Simulation summary

Mn7Co (I4/mmm) was studied in r²SCAN, where its density of states within about 0.2 eV of the Fermi level equals 0.821 states/eV per atom, its spin polarisation near the Fermi level equals -14.31 % and its largest spin moment on one atom equals 2.879 μB.

Hf2ZnAl (Amm2) was studied in DFT-LDA, where its density of states within about 0.2 eV of the Fermi level equals 0.890 states/eV per atom, its mean Fermi velocity equals 3.485 10⁵ m/s and its energy relative to the Pmmm structure equals -12.94 meV/atom.

Ti2GeN (R-3m) was studied in r2SCAN+SOC, where its density of states within about 0.2 eV of the Fermi level equals 0.611 states/eV per atom and its mean Fermi velocity equals 4.136 10⁵ m/s.

Y3Zn2Ga (P-3m1) (biaxially strained by +1.6% in the (0001) plane) was studied in GGA-PBEsol, where its density of states within about 0.2 eV of the Fermi level equals 0.917 states/eV per atom, its energy relative to the unstrained cell equals 5.496 meV/atom and its mean in-plane stress, positive in tension equals 2.423 GPa.

Within DFT-LDA, CuIrCoSn (F-43m) is found to have a density of states within about 0.2 eV of the Fermi level of 0.643 states/eV per atom and a mean Fermi velocity of 3.470 10⁵ m/s.

Within GGA-PBEsol, W6PtAl (P4/mmm) is found to have a density of states within about 0.2 eV of the Fermi level of 0.539 states/eV per atom.

Within vdW-DF, CaIrIn2 (Cmcm) is found to have a density of states within about 0.2 eV of the Fermi level of 0.472 states/eV per atom.

La2NiAl4Ge2 (I4/mmm) (biaxially strained by +2.4% in the (100) plane) was studied in HSE, where its density of states within about 0.2 eV of the Fermi level equals 0.355 states/eV per atom.